Within HSE06 ΔSCF on r²SCAN+rVV10 geometries, a Sb atom (in C8H23OSb2Si2; bonded to O and Sb, and to O of the surface) of the adsorbed product of the step O-Sb(OEt)2* + Sb(SiMe3)3 → O-Sb(OEt)(Sb(SiMe3)2)* + SiMe3(OEt) (earlier: Sb(OEt)3 binds at O-H and loses OEt as EtOH) on low-cristobalite SiO₂ (101) facet terminated by single silanols at 4.9/nm² (adsorbed at an areal density of 0.61/nm²) (remark: not checked against measurements; the product may have lower forms; less sure, as electrons probably drifted into a level that the hole pulls down) is found to have a core-level Sb 3d5/2 binding-energy shift (relative to Sb bonded to 3 O in gaseous Sb(OEt)3) of -0.47 eV.